Calculations on the (10-10) face of titanium manganese oxide (TiMn$_{2}$O$_{6}$) (P-31m) (12.4 Å film) with hybrid DFT (HSE06) (remark: not the ground state) yield a maximum local spin moment of 2.700 Bohr magnetons.